Simulation summary

With r2SCAN+rVV10 with HSE06 band edges, we obtain for the N_Se defect in trigonal Mg2Ga2SeS4 (P-3m1, No. 164) (remark: further charges may be stable) an unpaired electron count at charge 0 of 1 and an unpaired electron count at charge -1 of 0.00.
Calculations on the Si_N defect in beta-NbON with r2SCAN with HSE06 band edges (remark: further charges may be stable) yield an unpaired electron count at charge +3 of 0.00 and an unpaired electron count at charge +2 of 1.
Calculations on the N_Ge defect in rhombohedral Al6Ge5 (R-3c, No. 167) (direct coordinates 0 0 0.14, Wyckoff symbol 12c) with r2SCAN with HSE06 band edges (remark: further charges may be stable) yield an unpaired electron count at charge +1 of 0.00, an unpaired electron count at charge 0 of 1, an unpaired electron count at charge -2 of 1 and an unpaired electron count at charge -3 of 0.00.
With r2SCAN+rVV10 with HSE06 band edges, we obtain for the Cr_i defect in 2H-WSe2 (P6_3/mmc, No. 194) (remark: further charges may be stable) an unpaired electron count at charge +2 of 4 and an unpaired electron count at charge +1 of 5.
Calculations on the F_Se defect in monoclinic Li2SnSe3 (Cc, No. 9) (site at 0.29 0.42 0.9, multiplicity 4, Wyckoff letter a) with r2SCAN+rVV10 with HSE06 band edges yield an unpaired electron count at charge +1 of 0.00, an unpaired electron count at charge 0 of 1 and an unpaired electron count at charge -1 of 0.00.
Calculations on the Se_i defect in rhombohedral MgCdSe2 (R3m, No. 160) with r2SCAN+rVV10 with HSE06 band edges yield an unpaired electron count at charge +2 of 0.00, an unpaired electron count at charge +1 of 1 and an unpaired electron count at charge 0 of 0.00.
Calculations on Sb on Ge's site in CaMgGe2O6 (C2/c) with r2SCAN with HSE06 band edges yield an unpaired electron count at charge +1 of 0.00, an unpaired electron count at charge 0 of 1 and an unpaired electron count at charge -1 of 0.00.
Calculations on interstitial Ca in CaAl2O4 (P21/m) with r2SCAN with HSE06 band edges (remark: further charges may be stable) yield an unpaired electron count at charge +2 of 0.00 and an unpaired electron count at charge +1 of 1.
With r2SCAN with HSE06 band edges, we obtain for the O_i defect in CaIrO3-type MgGeO3 an unpaired electron count at charge +1 of 1, an unpaired electron count at charge 0 of 0.00 and an unpaired electron count at charge -2 of 0.00.
Calculations on the O_i defect in monoclinic HfZrO4 (P2_1, No. 4) with r2SCAN with HSE06 band edges yield an unpaired electron count at charge +2 of 0.00, an unpaired electron count at charge +1 of 1, an unpaired electron count at charge 0 of 0.00 and an unpaired electron count at charge -2 of 0.00.
Calculations on the Zr_Y defect in orthorhombic Y2WO6 (P2_12_12_1, No. 19) (site at 0.02 0.1 0.47, multiplicity 4, Wyckoff letter a) with r2SCAN with HSE06 band edges (remark: further charges may be stable) yield an unpaired electron count at charge +1 of 0.00 and an unpaired electron count at charge 0 of 1.
Calculations on the Li_i defect in beta-Li3TaO4 with r2SCAN with HSE06 band edges yield an unpaired electron count at charge +1 of 0.00, an unpaired electron count at charge 0 of 1 and an unpaired electron count at charge -1 of 0.00.
With r2SCAN with HSE06 band edges, we obtain for the Si_N defect in monoclinic Hf3N4 (C2/m, No. 12) (Wyckoff position 4i (0.15, 0, 0.34)) (remark: further charges may be stable) an unpaired electron count at charge +3 of 0.00, an unpaired electron count at charge +2 of 1 and an unpaired electron count at charge +1 of 0.00.
With r2SCAN+rVV10 with HSE06 band edges, we obtain for the Te_Ga defect in monoclinic GaAlTe3 (Cc, No. 9) an unpaired electron count at charge +1 of 0.00, an unpaired electron count at charge 0 of 1, an unpaired electron count at charge -1 of 0.00, an unpaired electron count at charge -2 of 1 and an unpaired electron count at charge -3 of 0.00.
With r2SCAN with HSE06 band edges, we obtain for the Li_Ca defect in γ-Ca2SiO4 (Pnma, No. 62) (site at 0 0 0, multiplicity 4, Wyckoff letter a) (remark: further charges may be stable) an unpaired electron count at charge 0 of 1 and an unpaired electron count at charge -1 of 0.00.
Calculations on the Vac_O defect in tetragonal LiGeBO4 (I-4, No. 82) with r2SCAN with HSE06 band edges (remark: further charges may be stable) yield an unpaired electron count at charge +2 of 0.00, an unpaired electron count at charge +1 of 1 and an unpaired electron count at charge 0 of 0.00.